## a C vacancy near the interface of nitrided SiO2 on the polar faces of 4H-SiC, 3.8 Å into the 4H-SiC from interface 1, the Si face, (0001), of 4H-SiC against nitrided SiO2, at a site bonded to 4 Si
DFT-HSE06 results
remark: one site in one model; this method missed its lab check
vertical level above valence band of 4H-SiC (charge +2 to +1): 1.88 eV
relaxation energy after the vertical transition (charge +2 to +1): 0.43 eV
vertical level above valence band of 4H-SiC (charge +1 to +2): 0.87 eV
relaxation energy after the vertical transition (charge +1 to +2): 0.58 eV
mass-weighted displacement ΔQ between the charge states (+2/+1): 1.9 amu^½ Å